Calculated properties

Q: What does r2SCAN+rVV10 give for layered hexagonal GaN (layers constrained to be planar) with 33.3% of the cations replaced by Sc atoms that fill adjacent basal planes one after another (σ = 0, Ga<sub>32</sub>Sc<sub>16</sub>N<sub>48</sub> supercell) (remark: not checked against measurements)?
A: The energy relative to the wurtzite phase is 225.5 meV per formula unit.

Task: estimate the HSE06 on r2SCAN+rVV10 geometries result for zinc blende ZnO with Mg on 50% of the cation sites (stress-free, one quasi-random Zn24Mg24O48 cell) (remark: not checked against measurements).
Answer: energy relative to the wurtzite phase 40.5 meV per formula unit

Task: estimate the r2SCAN meta-GGA result for zinc blende Al<sub>0.67</sub>Sc<sub>0.33</sub>N doped with 2.08% Lu on the cation sites (unstressed, disorder represented by a single Al<sub>31</sub>Sc<sub>16</sub>LuN<sub>48</sub> quasirandom cell) (remark: not checked against measurements).
Answer: energy relative to the wurtzite phase 108.6 meV per formula unit

Q: What does r2SCAN+rVV10 give for GaN, layered hexagonal, buckling suppressed by constraint, Y dopant on 4.17% of cation sites (unstressed, disorder represented by a single Ga<sub>46</sub>Y<sub>2</sub>N<sub>48</sub> quasirandom cell) (remark: not checked against measurements)?
A: The energy relative to the wurtzite phase is 454.6 meV per formula unit.

Q: What does GGA-PBEsol give for layered hexagonal (held flat) AlN with Ca on 12.5% of the cation sites and Si on 12.5% of the cation sites (stress-free, one quasi-random Al36Ca6Si6N48 cell) (remark: not checked against measurements)?
A: The energy relative to the wurtzite phase is 225.6 meV per formula unit.

Task: estimate the GGA-PBEsol result for zinc blende AlN with Zn on 12.5% of the cation sites and Si on 12.5% of the cation sites (stress-free, one quasi-random Al36Zn6Si6N48 cell) (remark: not checked against measurements).
Answer: energy relative to the wurtzite phase -13.8 meV per formula unit

Task: estimate the HSE06 on r2SCAN+rVV10 geometries result for vacancy-compensated Zn-substituted B1-AlN (dopant cation fraction 18.8%, 6.25% of N sites empty) (unstressed, disorder represented by a single Al<sub>39</sub>Zn<sub>9</sub>N<sub>45</sub> quasirandom cell) (remark: the same calculation in r2SCAN+rVV10 missed its lab check).
Answer: energy relative to the wurtzite phase 302.6 meV per formula unit

Q: What does DFT-LDA give for AlN, layered hexagonal, buckling suppressed by constraint, Y dopant on 4.17% of cation sites (unstressed, disorder represented by a single Al<sub>46</sub>Y<sub>2</sub>N<sub>48</sub> quasirandom cell) (remark: not checked against measurements)?
A: The energy relative to the wurtzite phase is 181.6 meV per formula unit.

Task: estimate the DFT-LDA result for h-BN-like Al<sub>0.67</sub>Sc<sub>0.33</sub>N with 18.8% Ge and 6.25% compensating vacancies on the cation sublattice, constrained to be planar (unstressed, disorder represented by a single Al<sub>20</sub>Sc<sub>16</sub>Ge<sub>9</sub>N<sub>48</sub> quasirandom cell) (remark: not checked against measurements).
Answer: energy relative to the wurtzite phase 83.2 meV per formula unit

Task: estimate the GGA-PBEsol result for layered hexagonal (held flat) AlN with Mg on 4.17% of the cation sites and Si on 4.17% of the cation sites (stress-free, one quasi-random Al44Mg2Si2N48 cell) (remark: not checked against measurements).
Answer: energy relative to the wurtzite phase 190.1 meV per formula unit

Q: What does HSE06 on r2SCAN+rVV10 geometries give for zinc-blende-type AlN alloyed with Zn and Hf at cation fractions of 25% and 25%, respectively (unstressed, disorder represented by a single Al<sub>24</sub>Zn<sub>12</sub>Hf<sub>12</sub>N<sub>48</sub> quasirandom cell) (remark: not checked against measurements)?
A: The energy relative to the wurtzite phase is 60.9 meV per formula unit.

Q: What does HSE06 on r2SCAN+rVV10 geometries give for layered hexagonal (held flat) Al0.67Sc0.33N with Zn on 12.5% of the cation sites and compensating vacancies on 4.17% of the N sites (stress-free, one quasi-random Al26Sc16Zn6N46 cell) (remark: not checked against measurements)?
A: The energy relative to the wurtzite phase is 44.6 meV per formula unit.